Computed values

[HSE06] AlGdGe2Zn (P3m1): computed bandgap = 0.00 eV
[HSE06] BiGaSnSr2 (Pmmn): computed bandgap = 0.00 eV
[HSE06] FeNi5Cu2 (I4/mmm): computed bandgap = 0.00 eV
[HSE06] As2KPa (R-3m): computed bandgap = 1.93 eV
[HSE06] Br7TeZr3 (P3m1): computed bandgap = 1.16 eV
[HSE06] P2RaTc2 (I4/mmm): computed bandgap = 0.00 eV
[HSE06] ClHgLiS (R3m): computed bandgap = 1.46 eV
[r2SCAN] FeNi4Zn3 (P4/mmm): computed bandgap = 0.00 eV
[HSE06] BaS4SiSn (P21/m): computed bandgap = 2.46 eV
[r2SCAN] Pt5Ti (Cmmm): computed bandgap = 0.00 eV
[HSE06] CdH10C8O12 (P-1): computed bandgap = 4.10 eV
[r²SCAN+rVV10] HfS4U (Imma): computed bandgap = 0.00 eV
[r2SCAN] SrAu3Zn (I4mm): computed bandgap = 0.00 eV
[HSE06] Ca3N6TaY2 (C2/m): computed bandgap = 0.00 eV
[HSE06] defect chalcopyrite Al2CdS4 (I-4): computed bandgap = 3.94 eV [experiment: band gap = 4.2 eV (tetragonal, approximate)]
[HSE06] C12H8CaN2O6 (P21/c): computed bandgap = 3.87 eV